When Cs<sub>2</sub>BaCd<sub>2</sub>Te<sub>4</sub> (010) (C2/m, monoclinic) (film 9.4 angstroms in thickness) is calculated with HSE12, the electron affinity is 2.37 eV.
When germanium on the copper site in 3R-CuAlO<sub>2</sub> (substitution level 1/7) is calculated with HSE06 (remark: doubtful: it includes the strain energy of another functional's geometry), the substitution energy is 1.90 eV.